According to r²SCAN, chromium impurity at the (112̄4)[11̄00] symmetric tilt boundary in hexagonal close-packed ruthenium (lowest-energy site, one solute atom per 0.65 nm²) has a shortest Cr-Ru distance from the solute of 2.26 Å, a Bader charge of the Cr solute of 0.81 e, a Hirshfeld magnetic moment of the Cr solute of 1.34 μB and a Voronoi volume of the Cr solute of 13.5 Å³.